Computed values

According to DFT-r2SCAN, Y5NiGa2 (space group Pbam) has a mean net atomic charge of Y from Bader analysis of 1.39 e, a mean net atomic charge of Ni from Bader analysis of -2.47 e and a mean net atomic charge of Ga from Bader analysis of -2.23 e.
According to DFT-r2SCAN, BaSrPt2Ga2 (space group P-3m1) has a mean net atomic charge of Ba from Bader analysis of 1.27 e, a mean net atomic charge of Sr from Bader analysis of 1.41 e, a mean net atomic charge of Pt from Bader analysis of -1.48 e and a mean net atomic charge of Ga from Bader analysis of 0.14 e.
According to r2SCAN+U, BiMnO(AsO4) (space group P-1) has a mean net atomic charge of Bi from Bader analysis of 1.96 e, a mean net atomic charge of Mn from Bader analysis of 1.59 e, a mean net atomic charge of As from Bader analysis of 2.81 e and a mean net atomic charge of O from Bader analysis of -1.27 e.
According to r2SCAN+U, TlNpBr5 (space group C2/c) has a mean net atomic charge of Tl from Bader analysis of 0.76 e, a mean net atomic charge of Np from Bader analysis of 2.17 e and a mean net atomic charge of Br from Bader analysis of -0.59 e.